Simulation summary

When a neutral 180-degree domain wall in single-layer GeSe with the SnS structure (at +2% strain along the armchair axis with the other axis held, started on a row with an upper metal, two walls per 6 cells) is calculated with LDA (remark: not checked against measurements; the wall may be at a saddle, and functionals differ widely), the domain wall energy (negative if stripe domains are favored) is 38.01 meV/Å and the peak polar displacement between the walls normalised to that of the uniformly polarised layer is 0.40.